First-principles data

TbRhSb (Pnma) by r2SCAN → cell volume per atom 21.2 Å³/atom
Cd3 Se1 Te2 (Cc, No. 9) by AMSET without the carriers' screening of phonons (r²SCAN's bands fitted to HSE06's, with spin-orbit coupling) → μ$_p$ at 600 K from AMSET 18 cm² V⁻¹ s⁻¹, AMSET power factor S²σ at optimal hole doping at 600 K 9.7 μW/(cm K²), AMSET thermopower at 600 K for 10¹⁹ cm⁻³ hole doping 386 uV/K, p-type zT_max at 600 K for an assumed κ$_{lat}$ 0.43, hole mobility μ$_h$ at 600 K along the second-highest-mobility axis (AMSET) 16 cm² V⁻¹ s⁻¹, polar optical phonon scattering rate of holes in the pure crystal at 600 K 139.7 per ps
Zr-Tc compound Zr$_2$Tc (Cmcm, No. 63) by r²SCAN, with independent particles → k (film, λ = 193 nm) 2.69, refractive index n of the film at 193 nm 1.00, thickness for OD 3 at 193 nm 41 nm
cotunnite-type calcium hydride (001) surface (Pnma, No. 62) by r²SCAN+rVV10 → surface formation energy 0.81 J m⁻²
Re-Pd compound RePd$_3$ (P$\bar{6}$m2, No. 187) by r²SCAN+rVV10 → cell volume per atom 14.6 Å³/atom
Nb-Au compound NbAu$_3$ (I4/mmm, No. 139) by r²SCAN+rVV10 → spin polarization of the current (negative for minority spin) 0.00 %, RMS Fermi velocity v$_F$,rms 5.30 10⁵ m/s, min. plasma freq. over all directions 4.05 eV, ρ$_{0λ}$ 15.7 10⁻¹⁶ Ω m², best-axis ρλ product 15.6 10⁻¹⁶ Ω m², highest ρλ among the transport axes 15.8 10⁻¹⁶ Ω m²
aluminum arsenite (R$\bar{3}$, No. 148) by HSE06 → net magnetic moment μ 0.00 μB per atom
Gd-Pb compound GdPb$_3$ (Pm$\bar{3}$m, No. 221) by r2SCAN → net magnetic moment μ 0.00 μB per atom
Ge2 Te3 (P$\bar{3}$1m, No. 162) by r²SCAN+D4 → shear modulus G 13 GPa, E-modulus 33 GPa
Ca-Mg-Ni compound Ca$_3$Mg$_2$Ni$_{13}$ (R$\bar{3}$m, No. 166) by r²SCAN+rVV10 → hyperbolic bandwidth 0.00 eV, CIELAB chroma C*$_{ab}$ 4, L* value 82, a* (+ red, − green) 0.00, color coordinate b* 4, lowest plasma energy E$_p$ over electric-field directions 2.72 eV
ScIr2Si2 (I4/mmm) by r2SCAN → spin polarization of the current (negative for minority spin) 0.00 %, min. plasma freq. over all directions 3.91 eV, maximum plasma frequency over all directions 5.44 eV, ρ$_{0λ}$ 15.5 10⁻¹⁶ Ω m², best-axis ρλ product 11.1 10⁻¹⁶ Ω m², highest ρλ among the transport axes 19.4 10⁻¹⁶ Ω m²
A15 V$_3$Au (Pm$\bar{3}$n, No. 223) by r2SCAN → net magnetic moment μ 0.00 μB per atom
Ag2 Cd1 Si1 Te4 (I$\bar{4}$2m, No. 121) by r2SCAN → net magnetic moment μ 0.00 μB per atom
Cs$_2$BiHgI$_6$ (cesium bismuth mercury iodide) (Fm$\bar{3}$m, No. 225) by r²SCAN+rVV10 → intraband plasma frequency for a-axis polarisation 2.47 eV, plasma frequency along the b axis 2.47 eV, plasma energy along the c direction 2.47 eV, maximum plasma frequency over all directions 2.47 eV
2H-tungsten diselenide (P6$_3$/mmc, No. 194) by HSE06 → computed direct band gap 1.94 eV, computed E$_g$ (with SOC) 1.41 eV; vs measured: smallest direct gap 1.78 eV (2H, single crystal, 117 K, A exciton series limit, n = 2 to 5, thickness above 200 nm, exciton absorption series), band gap 1.2 eV (n-type)
ZnBeO$_2$ (zinc beryllium oxide) (I$\bar{4}$2d, No. 122) by Boltzmann equation in r²SCAN → coherence fraction κ$_C$/(κ$_P$ + κ$_C$) at 300 K from r2SCAN BTE calculations 1.14 %, lattice thermal conductivity anisotropy ratio κ$_{max}$/κ$_{min}$ at 300 K (BTE, r2SCAN) 1.20, lattice thermal conductivity along the least conductive direction at 300 K (BTE, r2SCAN) 23.44 W/(m K), r2SCAN Boltzmann-equation mean phonon linewidth relative to frequency at 300 K 0.89 %, κ$_l$,avg at T = 300 K (r²SCAN) 26.6 W/(m K)
L-Mg$_2$NF by r²SCAN's bands fitted to HSE06's (with spin-orbit coupling) → HSE06+SOC band gap of the bands used 3.67 eV
Ni-Rh compound Ni$_5$Rh$_4$ (I4/mmm, No. 139) by LDA → incompressibility 274 GPa
SrGa2Se4 (Cccm), (011) surface by r²SCAN+rVV10 → IP 6.28 eV
Ta2O5 (Pmmn), gap: HSE06, wavelength: 589, thickness: 500 by r²SCAN with independent particles and HSE06's gap → polarization-dependent absorption edge shift 0.15 eV, absorption coefficient at 589 nm 0.00 per μm, theoretical maximum solar cell efficiency for a film 500 nm thick 0.0 %, ε$_∞$ (IPA) 4.30, Abbe number (ν$_d$) 26.1; vs measured: Ta2O5 (phase not stated): electronic permittivity 4.84 (refractive index squared)
Sc$_2$RuSi$_2$ (scandium ruthenium silicide) (C2/m, No. 12), spin-orbit: if heavy by isotropic Eliashberg theory in r²SCAN → T$_c$ from the isotropic Eliashberg equations using r2SCAN with any SOC correction applied 0.5 K
Fe1 Ge1 Si30 (P1, No. 1) by r2SCAN → cell volume per atom 20.0 Å³/atom
phoenicochroite (lead chromate oxide) by r2SCAN (remark: or more) → maximum eigenvalue of the hole effective-mass tensor 50 m_0
Ba2GdRuO6 (Fm-3m), gap: HSE06 by an index that was given by hand (remark: with an index that was given by hand) → mask ΔBF between two pitches 6.8 nm, thickness for OD 3 at 193 nm 159 nm, contrast of the reticle's dense line/space pattern 99.8 %, refractive index n of the film at 193 nm 1.35, k (film, λ = 193 nm) 0.68
Sc$_4$TiN$_5$ (scandium titanium nitride) (I4/mmm, No. 139) by r2SCAN → lowest plasma energy E$_p$ over electric-field directions 2.38 eV, middle principal plasma frequency normalised by the highest 1, α$_{sol}$ (flat surface) 64 %, daylight transmittance at a film thickness of 200 nm 6 %, −Re(ε)/Im(ε) at a wavelength of 555 nm 0.00, reflectance R at λ = 555 nm 28 %
Ba2O(SO4) (C2/m) by r²SCAN0 → static dielectric constant ε$_0$ 10.4
Sc$_3$S$_4$ (scandium sulfide) (R3m, No. 160) by r²SCAN, for the best-conducting or the mean polarisation → interband onset energy (interband ε₂ = 1, best-conducting or average polarisation) 0.67 eV
Zn3BeSe4 (I-42m) by HSE06 → E$_{form}$ -0.88 eV/atom
Ba-Mg-Cd compound Ba$_2$MgCd$_6$ (P$\bar{3}$m1, No. 164) by r2SCAN → cell volume per atom 28.7 Å³/atom
ReAlGe (rhenium aluminum germanide) (I4mm, No. 107) by TASK → computed offset of the lowest direct gap above the band gap from the TASK meta-GGA 0.50 eV
Nb$_3$O (niobium oxide) (R$\bar{3}$c, No. 167), (10$\bar{1}$1) facet by r2SCAN → work function φ 3.63 eV
GaAl3O6 (R3) by r²SCAN+U → highest piezoelectric coupling k² for thickness-longitudinal vibration 0.2 %, largest d$_{33}$ over all crystal orientations 0.8 pC/N, piezoelectric coefficient e$_{33}$ along the direction of its maximum 0.31 C/m2, highest e$_{31}$,f of a substrate-clamped film 0.24 C/m2, maximum piezoelectric voltage constant g$_{33}$ 8.5 mV m/N, (e$_{31}$,f²/ε)_max 0.6 GPa